First-principles data

Compound & System & Functional & Remark & Result \\
\hline
adsorbed W monomer on compressively strained Ag(111) (1.5%, biaxial) & - & transition-state theory on r²SCAN+rVV10 & not checked against measurements; only a scale, as the barrier is under 3 kT & hopping rate per path in the easiest direction at 25 °C 2.8e+11 s⁻¹; hopping rate per path in the easiest direction at 100 °C 3.6e+11 s⁻¹; hopping rate per path in the easiest direction at 250 °C 4.9e+11 s⁻¹; hopping rate per path in the easiest direction at 400 °C 5.7e+11 s⁻¹ \\
amorphous In-Ga-Zn oxide (In:Ga:Zn = 2:3:1) & O atom (bonded to 1 In and 2 Ga at 1.82 to 2.22 Å), defect-free, quenched sample 3 & r2SCAN & such values missed their lab check; a learned potential made the glass & ¹⁷O quadrupolar coupling constant C_Q 5.08 MHz; ηQ 0.47 \\